Computed values

[r2SCAN] AgInHfS3 [Cmcm], (110) surface, 10.5 Å film: surface energy = 0.5 J/m²
[HSE06] Sc₂FePt [#123], (110) facet, 6.7 Å thick film (remark: doubtful: it includes the strain energy of another functional's geometry): surface energy = 1.0 J/m²
[r2SCAN] Ga3AlN4 [R3m], (11-20) surface, 7.9 Å film: surface energy = 2.1 J/m²
[HSE06] IrRhZnSn [#216], (110) facet, 8.8 Å thick film (remark: doubtful: it includes the strain energy of another functional's geometry): surface energy = 1.4 J/m²